Formula & Symmetry & Case & Method & Result \\
\hline
D024 Pt$_3$Hf & P6$_3$/mmc & - & r2SCAN & magnetization M 0.00 μ_B/atom \\
La3Ga3Mo2O12 & P1 & - & r2SCAN & maximum atomic magnetic moment μ$_{max}$ 1.09 Bohr magnetons; magnetisation μ$_{0M}$ 0.00 T \\
monoclinic Sc$_3$SbSe$_2$ & C2/c & - & r2SCAN & density 5.20 g/cc; energy above the convex hull of competing phases 42 meV atom⁻¹; atomization energy per atom 4.85 eV per atom; DOS at the Fermi level 0.52 per eV per atom \\
trigonal MoTa$_{10}$B$_4$C$_9$ & P$\bar{3}$m1 & - & r2SCAN & average volume per atom 10.6 A^3/atom \\
L12 Al$_3$Sc & - & (110) slab & r2SCAN & surface energy γ 1.56 J m⁻² \\
Ga2GeO5 & C2/c & - & an optimally tuned hybrid (PBE-based, with a spin-orbit correction) & calculated optimally tuned hybrid-functional separation between the lowest direct gap and the fundamental gap 0.05 eV \\
monoclinic ScNaSi$_2$O$_6$ & C2/c & - & PBEsol & shear modulus G 59 GPa; tensile modulus 149 GPa \\
orthorhombic GaYbCsSe$_3$ & Cmcm & - & r2SCAN & calculated bandgap energy 0.00 eV \\
monoclinic ScCsTe$_3$ & Cc & - & r²SCAN+rVV10 & magnetization M 0.00 μ_B/atom \\
MoRe7Al4 & Cm & - & r2SCAN & current spin polarization P (majority minus minority) 0.00 %; smallest principal value of the plasma frequency tensor 4.09 eV; largest principal plasma frequency 4.57 eV; ρλ product 14.1 10⁻¹⁶ Ω m²; best-axis resistivity scaling figure of merit ρ$_0$ × λ 12.9 10⁻¹⁶ Ω m²; ρ$_{0λ}$ along the worst transport axis 16.2 10⁻¹⁶ Ω m² \\
tetragonal MgNaP & P4/nmm & - & HSE06 & calculated min. direct gap 2.42 eV \\
CuV2O6 & Cmce & (100) surface & r²SCAN+rVV10 & semilocal IP 8.31 eV; electron affinity E$_{ea}$ calculated with a semilocal XC functional 7.32 eV \\
tetragonal Bi$_2$Ta$_{16}$HfK & P4mm & - & r²SCAN+rVV10 & calculated bandgap energy 0.00 eV \\
orthorhombic SnGaSbO$_6$ & Pnc2 & - & HSE06 & calculated bandgap energy 3.32 eV \\
orthorhombic BiSnPt$_6$ & Cmcm & - & PBEsol & incompressibility 192 GPa \\
orthorhombic La$_4$C$_5$ & Pbam & (201) slab & RPBE & RPBE adsorption energy of N -1.51 eV \\
BiVO3 & P21/c & - & r²SCAN+U & calculated bandgap energy 1.27 eV \\
AuAl$_{31}$Sn$_{16}$Te$_{16}$ & P2, #3 & - & HSEsol & average volume per atom 29.5 A^3/atom \\
cubic LiCs$_2$Ge$_3$Sb & P2$_1$3 & - & r2SCAN & formation energy from the elements -0.37 eV per atom \\
monoclinic Ta$_2$HfZnO$_8$ & C2/c & - & HSE06 & average volume per atom 11.6 A^3/atom \\
monoclinic Bi$_2$Ge$_3$Se$_6$ & C2/m & - & r²SCAN+D4 & shear modulus G 16 GPa; tensile modulus 38 GPa \\
orthorhombic Al$_2$YLaO$_6$ & Pbcm & - & r2SCAN & incompressibility 200 GPa \\
triclinic Ga$_9$K$_7$S$_{16}$ & P1 & - & r²SCAN+rVV10 & formation energy from the elements -1.16 eV per atom \\
triclinic Re$_2$Mo$_4$SrSe$_8$ & P$\bar{1}$ & neutral Vac$_\text{Se}$ defect, Se-rich chemical potentials & r2SCAN & formation enthalpy 2.52 eV \\